First-principles data

GaZn2CaSi [I-4m2], (100) facet, 6.0 Å film / PET-OMat-S (machine-learned potential) / surface energy γ: 0.71 J/m2
PdV4 [Fmmm], (100) facet, 7.7 Å film / WC (remark: doubtful: it includes the strain energy of another functional's geometry) / surface energy γ: 2.70 J/m2
CsCuBr3 [I4/mmm], (100) surface, 7.3 Å film / LDA / surface energy γ: 0.31 J/m2
MnCd4S4Se [I-4], (100) facet, 18.3 Å film / PBEsol / surface energy γ: 0.75 J/m2
AlLiRb2F6 [P-3m1], (11-20) facet, 8.8 Å film / PBEsol / surface energy γ: 0.29 J/m2
CuLaO3 [Pbcm], (100) facet, 8.0 Å film / r2SCAN+D3(BJ) / surface energy γ: 1.06 J/m2
ScHf3C2S2 [P3m1], (11-20) surface, 8.4 Å film / HSEsol (remark: doubtful: it includes the strain energy of another functional's geometry) / surface energy γ: 2.56 J/m2
CdGeO3 [C2/c], (001) facet, 5.3 Å film / HSE06 / surface energy γ: 0.75 J/m2
SrCa2Pd2 [P4/mbm], (100) surface, 11.8 Å film / HSE06 (remark: doubtful: it includes the strain energy of another functional's geometry) / surface energy γ: 0.64 J/m2
NiMoTi2 [P4/mmm], (110) facet, 6.6 Å film / EAM (force field) / surface energy γ: 1.70 J/m2
Ga2MgTe4 [I-42m], (101) facet, 21.4 Å film / r2SCAN+rVV10 (remark: doubtful: it includes the strain energy of another functional's geometry) / surface energy γ: 0.43 J/m2
Sr2MgBi2 [Cmc21], (100) surface, 4.9 Å film / HSE06 / surface energy γ: 0.62 J/m2